DFT results

Task: estimate the DFT-r2SCAN result for ZnMgCaSr (P4mm).
Answer: interband ε2 (0.5 eV) 90, interband ε2 (0.75 eV) 28, interband ε2 (1 eV) 12, interband ε2 (1.25 eV) 9.5, interband ε2 (1.5 eV) 11 and interband ε2 (2 eV) 9.9

Q: What does DFT-r2SCAN give for RuMgSc (Cmcm)?
A: The interband ε2 (3 eV) is 15 and the interband ε2 (5 eV) is 8.4.

Task: estimate the DFT-r2SCAN result for BiPt$_2$Sc$_2$ (P4/mbm).
Answer: interband ε2 (0.5 eV) 41, interband ε2 (0.75 eV) 36, interband ε2 (1 eV) 48, interband ε2 (1.25 eV) 38, interband ε2 (1.5 eV) 27 and interband ε2 (2 eV) 19

Q: What does DFT-r2SCAN give for PtRh$_3$Ru$_3$ (P6$_3$/m)?
A: The interband ε2 (3 eV) is 28 and the interband ε2 (5 eV) is 5.9.

Q: What does DFT-r2SCAN give for In$_6$Au$_3$Sr$_2$ (P$\bar{6}$2m)?
A: The interband ε2 (3 eV) is 13 and the interband ε2 (5 eV) is 3.7.

Task: estimate the DFT-r2SCAN result for Pt$_5$Hf (Cmmm).
Answer: interband ε2 (0.5 eV) 107, interband ε2 (0.75 eV) 46, interband ε2 (1 eV) 34, interband ε2 (1.25 eV) 24, interband ε2 (1.5 eV) 22 and interband ε2 (2 eV) 25

Q: What does r2SCAN+rVV10 give for GaMgBa$_3$ (Cmcm)?
A: The interband ε2 (0.5 eV) is 48, the interband ε2 (0.75 eV) is 39, the interband ε2 (1 eV) is 33, the interband ε2 (1.25 eV) is 21, the interband ε2 (1.5 eV) is 17 and the interband ε2 (2 eV) is 12.

Task: estimate the DFT-r2SCAN result for GaRh$_4$As (Pmc2$_1$).
Answer: interband ε2 (0.5 eV) 82, interband ε2 (0.75 eV) 47, interband ε2 (1 eV) 48, interband ε2 (1.25 eV) 46, interband ε2 (1.5 eV) 35 and interband ε2 (2 eV) 25

Task: estimate the DFT-r2SCAN result for SnIrSr (C2/m).
Answer: interband ε2 (3 eV) 9.0 and interband ε2 (5 eV) 6.8

Q: What does DFT-r2SCAN give for SnZn$_2$Rh$_5$Y$_2$ (P4/mbm)?
A: The interband ε2 (0.5 eV) is 49, the interband ε2 (0.75 eV) is 26, the interband ε2 (1 eV) is 23, the interband ε2 (1.25 eV) is 34, the interband ε2 (1.5 eV) is 28 and the interband ε2 (2 eV) is 17.

Task: estimate the DFT-r2SCAN result for Pd$_6$Ca$_2$Sb$_3$ (P$\bar{6}$2m).
Answer: interband ε2 (0.5 eV) 42, interband ε2 (0.75 eV) 41, interband ε2 (1 eV) 29, interband ε2 (1.25 eV) 32, interband ε2 (1.5 eV) 26 and interband ε2 (2 eV) 19

Q: What does DFT-r2SCAN give for CoHf$_3$Y$_3$Te$_2$ (P$\bar{6}$2m)?
A: The interband ε2 (0.5 eV) is 32, the interband ε2 (0.75 eV) is 26, the interband ε2 (1 eV) is 30, the interband ε2 (1.25 eV) is 29, the interband ε2 (1.5 eV) is 18 and the interband ε2 (2 eV) is 15.